DFT results

## hexagonal chromium monogermanide (P6/mmm), (10$\bar{1}$0) surface, 18.6 Å thin film
DFT (PBEsol) results
surface energy per unit area: 2.0 J m⁻²

## monoclinic Ge$_{2}$SnTe$_{4}$ (C2/m), (110) surface, 15.5 Å thin film
MS1 results
remark: doubtful: it includes the strain energy of another functional's geometry
surface energy per unit area: 0.2 J m⁻²

## Rh4Ni3Ge (I4/mmm), (100) surface, 5.7 Å film
vdW-DF-C09 results
remark: doubtful: it includes the strain energy of another functional's geometry
surface energy per unit area: 2.6 J m⁻²

## tetragonal AuInTe$_{2}$ (I$\bar{4}$2m), (001) surface, 13.8 Å thin film
optPBE-vdW results
remark: doubtful: it includes the strain energy of another functional's geometry
surface energy per unit area: 0.2 J m⁻²

## cubic VCr (Fd$\bar{3}$m), (111) surface, 13.3 Å thin film
r2SCAN meta-GGA results
surface energy per unit area: 3.5 J m⁻²

## Rb2NaRhF6 (110) surface (Fm-3m), 6.0 Å thick
N12 results
remark: doubtful: it includes the strain energy of another functional's geometry
surface energy per unit area: 0.4 J m⁻²

## Sc3HfPd4 (R-3m), (11-20) surface, 11.6 Å film
r2SCAN+SOC results
remark: doubtful: it includes the strain energy of another functional's geometry
surface energy per unit area: 1.4 J m⁻²

## monoclinic CoTi$_{2}$S$_{4}$ (C2/m), (010) surface, 6.6 Å thin film
HSE06 hybrid DFT results
remark: doubtful: it includes the strain energy of another functional's geometry
surface energy per unit area: 0.8 J m⁻²

## tetragonal Hf$_{2}$Al (I4/mcm), (100) surface, 10.1 Å thin film
HSE06 hybrid DFT results
remark: doubtful: it includes the strain energy of another functional's geometry
surface energy per unit area: 2.2 J m⁻²

## tetragonal MnNbO$_{4}$ (I$\bar{4}$m2), (100) surface, 7.8 Å thin film
AM05 results
remark: doubtful: it includes the strain energy of another functional's geometry
surface energy per unit area: 0.6 J m⁻²

## Sc5SbSe4 (Immm), (100) surface, 11.0 Å film
DFT-LDA results
remark: doubtful: it includes the strain energy of another functional's geometry
surface energy per unit area: 0.7 J m⁻²

## tetragonal CoNi$_{4}$ (I4/m), (001) surface, 3.5 Å thin film
r2SCAN+rVV10 results
surface energy per unit area: 2.8 J m⁻²

## orthorhombic Co$_{2}$Pt (Pnma), (100) surface, 10.3 Å thin film
r2SCAN meta-GGA results
surface energy per unit area: 2.2 J m⁻²

## monoclinic YHOS (P2$_{1}$/m), (010) surface, 3.9 Å thin film
DFT (PBEsol) results
surface energy per unit area: 0.6 J m⁻²

## cubic TiWMoAl (F$\bar{4}$3m), (110) surface, 6.6 Å thin film
HSE06 hybrid DFT results
remark: doubtful: it includes the strain energy of another functional's geometry
surface energy per unit area: 2.5 J m⁻²

## monoclinic MgPb$_{3}$S$_{3}$Se (Cm), (010) surface, 6.1 Å thin film
HISS results
remark: doubtful: it includes the strain energy of another functional's geometry
surface energy per unit area: 0.5 J m⁻²

## orthorhombic Ni$_{5}$Sn (Cmmm), (100) surface, 7.3 Å thin film
BEEF-vdW results
remark: doubtful: it includes the strain energy of another functional's geometry
surface energy per unit area: 1.8 J m⁻²

## tetragonal BaAu$_{2}$GaSi (P4/nmm), (100) surface, 6.8 Å thin film
r2SCAN+SOC results
remark: doubtful: it includes the strain energy of another functional's geometry
surface energy per unit area: 0.8 J m⁻²

## hexagonal Y$_{2}$CuAl$_{3}$ (P6$_{3}$/mmc), (10$\bar{1}$0) surface, 14.3 Å thin film
SevenNet-l3i5 (machine-learned potential) results
surface energy per unit area: 0.9 J m⁻²

## Ga2AlAs3 (C2), (100) surface, 6.0 Å film
DFT (PBEsol) results
surface energy per unit area: 0.8 J m⁻²

## CaPtGe (Imm2), (100) surface, 10.8 Å film
PET-OMAD-S (machine-learned potential) results
surface energy per unit area: 1.1 J m⁻²

## tetragonal Nb$_{2}$VAu$_{2}$ (I4/mmm), (001) surface, 15.2 Å thin film
DFT (PBEsol) results
surface energy per unit area: 1.7 J m⁻²

## tetragonal NpFe$_{2}$Si$_{2}$ (I4/mmm), (100) surface, 7.8 Å thin film
DFT-LDA results
remark: doubtful
surface energy per unit area: 2.5 J m⁻²

## cubic Mg$_{2}$ScPd (F$\bar{4}$3m), (110) surface, 7.1 Å thin film
DFT (PBEsol) results
surface energy per unit area: 1.0 J m⁻²